Computed values

compound  system  theory  remark  C_Q(¹⁷O) [MHz]
amorphous In-Ga-O with In:Ga = 1:5  O atom (bonded to 1 In and 2 Ga at 1.82 to 2.14 Å) (the lower in coupling of 2 such), defect-free, quenched sample 4  LAK on r2SCAN geometries  such values missed their lab check; a learned potential made the glass  4.08
amorphous indium gallium zinc oxide with an atomic ratio of In:Ga:Zn = 1:4:1  O atom (bonded to 1 In and 2 Ga; 3.85 Å from the defect) at an O vacancy with one H 2.0 Å away (charge -1; as H on metal; the missing O was bonded to 1 In and 2 Ga; the metals nearest to the vacant site are Ga at 1.5 Å, In at 1.6 Å, Ga at 2.3 Å, Ga at 3.3 Å and Zn at 3.6 Å)  LAK on r2SCAN geometries  such values missed their lab check; a learned potential made the glass; metals trap two of the electrons, and in HSE06 such forms are almost never as stable as charge +1  6.59